Calculated properties

interstitial O near the interface of SiO2 on GaN(1-100) (0.7 Å into the amorphous SiO2 from interface 1, bonded to 2 Ga + 1 Si at charge +2, bonded to 1 Ga + 1 Si at charge -2) was studied in HSE06 (remark: one site in one model; this method missed its lab check), where its (0/-2) charge transition level above the VBM of GaN equals 3.08 eV, its (0/-2) charge transition level below the CBM of GaN equals 0.13 eV, its (0/-2) charge transition level above the VBM of amorphous SiO$_2$ equals 4.00 eV and its E$_{CBM}$(a-SiO$_2$) − ε(0/-2) equals 3.47 eV.